CdHgPCl (Pmm2); PBE+D3(BJ); lowest optical-branch frequency at the BZ center (negative for an imaginary mode) 50.04 cm^-1
tetragonal zircon BiVO₄ (I4₁/amd), uniaxial [110] strain of -1.2%; GLLB-SC; harmonic mean of the directional hole effective masses 0.884 m_0
SiSn (Pmma), -1.2% isotropic strain within the (100) plane; DFT-PBEsol; average volume per atom 26.2 A^3/atom
HfWO₅ (Pc), sheared by +1.5% between the [010] and [100] axes; PET-MAD-S 1.6 (machine-learned potential); ΔE vs. the undeformed cell 0.509 meV atom⁻¹; shear stress τ 0.732 GPa